Calculated properties

Calculations on tetragonal ordered Sn0.2Si0.8C (#119) (under an applied pressure of 15 GPa) with PBE yield a computed lowest direct band-gap energy E_dir of 1.424 eV.

With PBE, we obtain for tetragonal ordered BaZr0.5Ti0.5O3 (#107) (lattice parameters set to Pb2ZrTiO6 values) a computed lowest direct band-gap energy E_dir of 2.435 eV.

With HSE06, we obtain for rhombohedral Cs6OCl4 (#167) a computed lowest direct band-gap energy E_dir of 3.084 eV.

Experimentally, BaTiO3 (Pm-3m) has a band gap of 3.41 eV (thermal gap from high-temperature equilibrium conductivity (above 600 C), conductivity minimum vs PO2). With HSE06, we obtain for cubic BaTiO3 (Pm-3m) a computed lowest direct band-gap energy E_dir of 3.341 eV.

With HSE06@PBE, we obtain for hexagonal CsAlSiO4 (#173) a computed lowest direct band-gap energy E_dir of 6.512 eV.

Calculations on a sheet of PbI2 (+2% biaxial strain in its plane) with PBE yield a computed lowest direct band-gap energy E_dir of 2.787 eV.

With WC, we obtain for orthorhombic Li2PbHfSe4 (#25) a computed lowest direct band-gap energy E_dir of 0.555 eV.

Calculations on monoclinic ordered In0.25Ga0.25Al0.5As0.25Sb0.75 (#6) (uniaxial strain ε = +2% along [010]) with PBEsol (remark: doubtful: the gap is so narrow that the bands may be crossed or inverted) yield a computed lowest direct band-gap energy E_dir of 0.110 eV.

Calculations on rhombohedral lead metasilicate (PbSiO3) (#155) with LDA yield a computed lowest direct band-gap energy E_dir of 0.776 eV.

With rSCAN, we obtain for LaTaO4 (P-4m2) a computed lowest direct band-gap energy E_dir of 3.067 eV.

As measured, TlBiS2 (R-3m) at ambient pressure has a band gap of 0.4 eV. Calculations on rhombohedral thallium bismuth sulfide (TlBiS2) (#166) (under an applied pressure of 1.5 GPa) with HSE06@PBE yield a computed lowest direct band-gap energy E_dir of 0.743 eV.

With B3LYP+SOC, we obtain for rhombohedral AgBiO2 (#166) (biaxial ε∥ = +1.5%, (0001) plane) a computed lowest direct band-gap energy E_dir of 3.274 eV.

Calculations on trigonal InGa2P3 (#156) (biaxial ε∥ = -1.2%, (11-20) plane) with HSE06@PBE yield a computed lowest direct band-gap energy E_dir of 1.603 eV.

With GW (G0W0 from LDA), we obtain for tetragonal hydrogen chloride (HCl) (#107) (under an applied pressure of 3 GPa) a computed lowest direct band-gap energy E_dir of 8.244 eV.

Calculations on orthorhombic hafnium silicate (HfSiO4) (#65) with r²SCAN+rVV10 yield a computed lowest direct band-gap energy E_dir of 2.411 eV.

In experiments on unstrained AgCl (Fm-3m), the smallest direct gap is 5.15 eV (single crystal, direct transition at zone centre). Calculations on rock-salt silver chloride (#225) (+3% biaxial strain parallel to (110), zero out-of-plane strain) with LDA yield a computed lowest direct band-gap energy E_dir of 2.451 eV.